First-principles data

Ti3Cu2Pd (space group P4/mmm) / WC / calculated band-gap energy 0.00 eV
ordered SnS₁.₅Se₀.₅ (space group #46), ε_biax = -3% in the (001) plane, all other strains zero / DFT-HSE06 / calculated band-gap energy 1.33 eV
Ag2SiTe3 (space group C2/c) / HISS / calculated band-gap energy 0.90 eV
ordered Hg₀.₂₅Zn₀.₇₅Te (space group #25) / HSE12 / calculated band-gap energy 1.76 eV
Hf4RhZn (space group P4/mmm), +1% biaxial strain in the (001) plane / DFT-HSE06 / calculated band-gap energy 0.00 eV
Au1 Cu1 In4 (space group #97) / DFT-r2SCAN / calculated band-gap energy 0.00 eV
Cd1 Hg1 Se4 Zn2 (space group #8), uniaxial strain ε = -2% along [100] / B1WC / calculated band-gap energy 1.15 eV
AlSnTe3 (space group P-31m), -2% biaxial strain in the (0001) plane / DFT-HSE06 / calculated band-gap energy 1.15 eV
Si6 Ta1 V2 (space group #21), in the unit cell of TaNb₂Si₆ / TPSS / calculated band-gap energy 0.00 eV
Ir1 Na1 Te2 (space group #194), ε_biax = +1.5% in the (0001) plane, all other strains zero / PBE0 / calculated band-gap energy 1.63 eV
Ga2 Li1 Rb1 S4 (space group #82), ε_biax = +3% in the (100) plane, all other strains zero / TASK / calculated band-gap energy 3.77 eV
Pb1 S1 Sr3 (space group #221) / DFT-r2SCAN (remark: doubtful: the gap is so narrow that the bands may be crossed or inverted) / calculated band-gap energy 0.07 eV